formula, space group, system, functional, result, experiment
PdSrF6, R-3, "neutral point defect H_{i}, 32-atom supercell", PBE0, theoretical largest energy gap near the Fermi level 3.728 eV; theoretical gap between the highest occupied and lowest unoccupied levels 3.728 eV; net magnetic moment of the simulation cell (spin only) 1 μ_B; largest atomic spin magnetic moment 0.664 μ_B, -
zinc-blende Si0.5Ge0.5, -, "point defect Zn_{Si}, 1/27 substitution", HSE03, theoretical largest energy gap near the Fermi level 0.491 eV; largest atomic spin magnetic moment 0.132 μ_B, "Si0.5Ge0.5 (alloy, amorphous): optical gap = 1.45 eV (film, hydrogenated a-Si,Ge:H, about 50 at.% Ge, glow discharge, Tauc plot)"
Cd4Mg2SeTe5, Pmm2, "point defect Au_{Mg} (site 2 of 2), 1/4 substitution", TASK, theoretical largest energy gap near the Fermi level 1.890 eV; theoretical gap between the highest occupied and lowest unoccupied levels 0.000 eV, -
Ga2Ag2STe3, C2, -, PBEsol+D3(BJ), theoretical largest energy gap near the Fermi level 0.386 eV; theoretical gap between the highest occupied and lowest unoccupied levels 0.386 eV, -